Simulation summary

| Crystal | System | Method | Remark | Result |
|---|---|---|---|---|
| thermal ALD of RuAl on Al-terminated RuAl(100) from RuCp2, then Al(CH3)3, then H2 | doses: 10 Pa for 2 s then 100 Pa for 10 s then 100 Pa for 10 s, with 5 s purges | a mean-field microkinetic model on r²SCAN+rVV10//rev-vdW-DF2 (worse than guessing on published processes) | this model missed its lab check; the model has no sink for the precursor's carbon, so any that stays limits growth; no growth of RuAl, with solid C favoured; that may be false, as this functional puts deposition too far uphill; the co-reactant alone keeps depositing its own metal; not yet steady | net Al growth per cycle (300 °C) 0.77 atoms/nm²; net Ru growth per cycle (300 °C) 0.015 atoms/nm² |
| thermal ALD of Al3Ta on Al-terminated Al3Ta(110) from TaBr5, then Al(C2H5)3 | doses: 10 Pa for 2 s then 100 Pa for 10 s, with 5 s purges | a mean-field microkinetic model on r²SCAN+rVV10//rev-vdW-DF2 (worse than guessing on published processes) | this model missed its lab check; saturation is unsure, as dense layers rebuild the surface; the cycles deposit an excess of the co-reactant's metal; the amount may depend on the film's assumed reach; the co-reactant alone keeps depositing its own metal | net Al growth per cycle (300 °C) 420 atoms/nm²; net Ta growth per cycle (300 °C) 0.00 atoms/nm² |
| thermal ALD of Al3Sc on Al/Sc-terminated Al3Sc(111) from Sc(MeCp)3, then Al(CH3)3 | doses: 10 Pa for 2 s then 100 Pa for 10 s, with 5 s purges | a mean-field microkinetic model on RPBE//rev-vdW-DF2 (worse than guessing on published processes) | this model missed its lab check; growth from the precursor alone may be false; the precursor already loosens a ligand as it lands; the model has no sink for the precursor's carbon, so any that stays limits growth; no growth of Al3Sc, with solid C favoured; that may be false, as this functional puts deposition too far uphill; not yet steady | net Al growth per cycle (200 °C) 0.00 atoms/nm²; net Sc growth per cycle (200 °C) 0.00 atoms/nm² |
| thermal ALD of RhAl on Al/Rh-terminated RhAl(110) from Rh(Me-amd)(CO)2, then Al(CH3)3 | doses: 10 Pa for 2 s then 100 Pa for 10 s, with 5 s purges, Me-amd: N,N'-dimethylacetamidinate | a mean-field microkinetic model on RPBE//rev-vdW-DF2 (worse than guessing on published processes) | this model missed its lab check; growth from the precursor alone may be false; the precursor already loosens a ligand as it lands; the model has no sink for the precursor's carbon, so any that stays limits growth; unlimited, CVD-like growth from an endless supply of gas, off the film's composition, with solid C favoured | net Al growth per cycle (400 °C) 0.029 atoms/nm²; net Rh growth per cycle (400 °C) 40000 atoms/nm² |
| thermal ALD of TiAl on Al-terminated γ-TiAl(110) from Ti(N(CH3)2)3Cp, then Al(CH3CH(CH2)CH3)3 | doses: 10 Pa for 2 s then 100 Pa for 10 s, with 5 s purges | a mean-field microkinetic model on rev-vdW-DF2 (worse than guessing on published processes) | this model missed its lab check; the model has no sink for the precursor's carbon, so any that stays limits growth; saturation is unsure, as dense layers rebuild the surface; no growth of TiAl, with solid C favoured; that may be false, as this functional puts deposition too far uphill; not yet steady | net Al growth per cycle (400 °C) 0.18 atoms/nm²; net Ti growth per cycle (400 °C) 0.00 atoms/nm² |
| Al3Ti-on-Al3Ti(110) thermal ALD (Al-terminated starting surface, TiBr4 pulse, then Al(CH3)2Cl pulse, then H2 pulse) | doses: 10 Pa for 2 s then 100 Pa for 10 s then 100 Pa for 10 s, with 5 s purges | a mean-field microkinetic model on RPBE//rev-vdW-DF2 (worse than guessing on published processes) | this model missed its lab check; saturation is unsure, as dense layers rebuild the surface; etching, with solid TiC favoured; that may be false, as this functional puts deposition too far uphill | net Al growth per cycle (200 °C) -4.0 atoms/nm²; net Ti growth per cycle (200 °C) -1.3 atoms/nm² |
| thermal ALD of IrAl on Al/Ir-terminated IrAl(110) from Ir(EtCp)(cod), then Al(N(CH3)2)3, then H2 | doses: 10 Pa for 2 s then 100 Pa for 10 s then 100 Pa for 10 s, with 5 s purges, cod: 1,5-cyclooctadiene | a mean-field microkinetic model on optB88-vdW//rev-vdW-DF2 (worse than guessing on published processes) | this model missed its lab check; the model has no sink for the precursor's carbon, so any that stays limits growth; no growth of IrAl, with solid Al4C3 favoured; that may be false, as this functional puts deposition too far uphill; not yet steady | net Al growth per cycle (300 °C) 0.43 atoms/nm²; net Ir growth per cycle (300 °C) 0.00 atoms/nm² |
| thermal ALD of NiAl on Al/Ni-terminated NiAl(110) from Ni(EtCp)2, then Al(CH3)3, then H2 | doses: 10 Pa for 2 s then 100 Pa for 10 s then 100 Pa for 10 s, with 5 s purges | a mean-field microkinetic model on rev-vdW-DF2 (worse than guessing on published processes) | this model missed its lab check; growth from the precursor alone may be false; the model has no sink for the precursor's carbon, so any that stays limits growth; no growth of NiAl, with solid C favoured; that may be false, as this functional puts deposition too far uphill | net Al growth per cycle (100 °C) 0.00 atoms/nm²; net Ni growth per cycle (100 °C) 0.00 atoms/nm² |